r2SCAN ΔSCF on r2SCAN+rVV10 geometries predicts that a surface Ge atom (bonded to 3 Ge, and to Zn of the adsorbate; 0.4 Å below the adsorbate-free surface's top heavy atom; one of 2 alike) beside the adsorbed product of the step ZnEt* → Zn* + Et* (earlier: ZnEt2 dissociates at its bond to Et) on p(2×2) asymmetric-dimer reconstruction of clean Ge(100) (at a coverage of 0.78/nm²) (remark: its lab check passed, but had no case like this; a 3p hole stands in for the 3d one; the product may have lower forms) has a Ge 3d5/2 core-level binding energy (CLBE, from the surface's pre-adsorption vacuum level, aligned to one measured peak) of 33.58 eV, a Ge 3d5/2 relative binding energy (substrate line set to zero) of -0.22 eV, an initial-state term of ΔEB(Ge 3d5/2) relative to the substrate line of -0.12 eV and a final-state relaxation term in BE(Ge 3d5/2) − BE(substrate Ge 3d5/2) of -0.10 eV.